| compound | space group | system | functional | remark | 200 K lattice thermal conductivity [W m⁻¹ K⁻¹] | 400 K lattice thermal conductivity [W m⁻¹ K⁻¹] | 600 K lattice thermal conductivity [W m⁻¹ K⁻¹] |
|---|---|---|---|---|---|---|---|
| zinc-blende GaAs | F-43m | vacancy on As's site, charge +3, no free-carrier scattering, 1e20 defects/cm³ | PBEsol (partly with r²SCAN force constants) + T-matrix and Boltzmann transport | the same calculation in r2SCAN missed its lab check on dopants that give free carriers; the defect's scattering is probably a little low; a lower structure may have been missed; this charge state may not be the stable one | 18.2 | 11.4 | 8.47 |